DFT results

| crystal | symmetry | system | theory | result |
|---|---|---|---|---|
| fischesserite Ag3AuSe2 | - | substitutional Sr on the Ag site (Sr_Ag) | DFT-HSE06 | trap level E_t − E_v (0/+) 0.89 eV; trap depth E_c − E_t (0/+) 0.00 eV |
| orthorhombic GaLa3O6 | Cmc21, no. 36 | substitutional Cr on the Ga site (Cr_Ga) | DFT-HSE06 | trap level E_t − E_v (2+/3+) 0.77 eV; trap depth E_c − E_t (2+/3+) 4.71 eV; trap level E_t − E_v (+/2+) 1.49 eV; trap depth E_c − E_t (+/2+) 3.99 eV; trap level E_t − E_v (0/+) 3.22 eV; trap depth E_c − E_t (0/+) 2.26 eV |